Simulation summary

Within DFT (r2SCAN), C₅HfMo₂Si₂ (R3m, no. 160) is found to have a ρ of 6.496 g/cm^3, an average nearest-neighbour interatomic distance of 1.959 Å, an a of 3.207 Å, a lattice parameter c of 41.90 Å and an average Mo-site bond length (4 nearest neighbors) of 2.046 Å.
Within DFT (LDA), Cu₃S₂Se (R3m, no. 160) is found to have a density of states within about 0.2 eV of the Fermi energy of 0.719 states/eV per atom.
Within DFT (r2SCAN), CaRuSn (P4/nmm) is found to have a bulk resistivity × MFP, c direction of 101.2 10⁻¹⁶ Ω m².
Within DFT (PBEsol), CdHfN₂ (R3̄m, no. 166) is found to have a volume of 12.5 Å3/atom.
Within LAK, Ir5ZnAl4 (P4/mmm) (remark: doubtful: it includes the strain energy of another functional's geometry) is found to have a formation energy from the elements of -0.96 eV per atom.
AuPd (I41/amd) was studied in DFT (r2SCAN), where its volume equals 16.2 Å3/atom.
Pb₃SeTe₃Zn (Pm, no. 6) (at the lattice parameters of Hg₃ZnSeTe₃) was studied in DFT (r2SCAN) (remark: without LO-TO splitting), where its maximum zone-center phonon frequency (no LO-TO splitting) equals 222 1/cm.
Within DFT (r2SCAN), ordered Hg₀.₅Zn₀.₅Se (R3m, no. 160) is found to have a volume of 26.0 Å3/atom.
Within DFT (r2SCAN), Ta3NbW2C3 (P3m1) is found to have a resistivity ρ at 300 K of 22.1 μΩ·cm.
Within MACE-MPA-0 (machine-learned potential), Ga₂Pd (Fm3̄m, no. 225) is found to have a volume of 18.1 Å3/atom.
RuTi₂ (P3̄m1, no. 164) was studied in PBEsol+SOC, where its magnetization M equals 0.29 μ_B/atom.
Within DFT (r2SCAN), LaMo₂NSi₂ (I4/mmm, no. 139) is found to have a volume of 16.9 Å3/atom.
Within hybrid DFT (HSE06), Ga₂PdRu (Fm3̄m, no. 225) is found to have a density of states within about 0.2 eV of the Fermi energy of 0.312 states/eV per atom, a Fermi-surface average of vF of 6.153 10⁵ m/s, a VRH shear modulus G of 65.61 GPa, an E_Hill of 176.9 GPa, an elastic tensor component C11 of 259.0 GPa and an elastic tensor component C12 of 161.7 GPa.
As₃Co₄La₂Sb (Amm2, no. 38) was studied in r2SCAN+rVV10, where its magnetization M equals 0.39 μ_B/atom.
Within DFT (LDA), Ag₂I₆Te (P3̄1m, no. 162) is found to have a minimum optical phonon frequency ω_min at the Γ point (imaginary modes negative) of 13.05 1/cm.
Within MS2, Li₂NaO₄V (I4̄2m, no. 121) is found to have a conduction-band effective mass of 2.25 m₀.
2H-S₂V was studied in r2SCAN+D3(BJ)+SOC, where its magnetization M equals 0.32 μ_B/atom.
Within r2SCAN+D3(BJ), Ti2SnS2Se4 (P3m1) (remark: without LO-TO splitting) is found to have a maximum zone-center phonon frequency (no LO-TO splitting) of 353 1/cm.
PdNiIn2 (P4/mmm) was studied in DFT (LDA), where its density of states within about 0.2 eV of the Fermi energy equals 0.363 states/eV per atom and its Fermi-surface average of vF equals 8.381 10⁵ m/s.
Within r2SCAN+SOC, As₂Mo (C2/m, no. 12) (ε_biax = +0.8% in the (001) plane) is found to have a density of states within about 0.2 eV of the Fermi energy of 0.352 states/eV per atom.
Within SOGGA, AlNbO₄ (P2/c, no. 13) is found to have a volume of 10.0 Å3/atom.
IrNbSn (F4̄3m, no. 216) was studied in DFT (r2SCAN), where its incompressibility equals 188 GPa.
Within MACE-MPA-0 (machine-learned potential), Ti6InGa (P-6m2) is found to have a minimum optical phonon frequency ω_min at the Γ point (imaginary modes negative) of 96.26 1/cm.
Cd₄SSe₃Te₂Zn₂ (C2, no. 5) was studied in DFT (r2SCAN), where its formation energy from the elements equals -0.69 eV per atom.